[DFT (PBE)] ordered In0.5GaAl0.5O3 [R3], neutral Ga antisite on the Al site, relative to the pure elements, supercell of 40 atoms: formation energy E_f = 3.00 eV
[DFT (PBEsol)] WC-type WN, neutral interstitial C atom, W-rich environment, 36 atoms per supercell (remark: doubtful: it includes the strain energy of another functional's geometry): formation energy E_f = 2.71 eV
[DFT (PBE)] GaGe2SbTe5 [P3m1], neutral Ga antisite on the Ge site (site 1 of 2), relative to the pure elements, supercell of 36 atoms (remark: doubtful: it includes the strain energy of another functional's geometry): formation energy E_f = -0.25 eV
[MACE-MPA-0 (machine-learned potential)] NbWS2Se2 [P3m1], neutral S vacancy (next to 3 W), 24-atom cell, from the pure elements (remark: doubtful: it includes the strain energy of another functional's geometry): formation energy E_f = 3.10 eV
[PET-OMat-S (machine-learned potential)] Mg5Ge [R32], neutral Mg vacancy (next to 3 Ge and 9 Mg), Mg-rich environment, 24 atoms per supercell: formation energy E_f = 0.41 eV
[MACE-MPA-0 (machine-learned potential)] Na2PtO2 [Immm], neutral Pt self-interstitial, biaxially strained by -1.2% in the (001) plane, supercell of 35 atoms, pure-element chemical potentials: formation energy E_f = 4.01 eV
[PBE+D3] Ge2SiN4 [Imma], neutral N vacancy (next to 2 Ge and 2 Si), 28-atom cell, from the pure elements (remark: doubtful: it includes the strain energy of another functional's geometry): formation energy E_f = 3.26 eV
[r2SCAN meta-GGA] MgCdZnO3 [P2_1/m], neutral O self-interstitial, relative to the pure elements, supercell of 24 atoms: formation energy E_f = 1.91 eV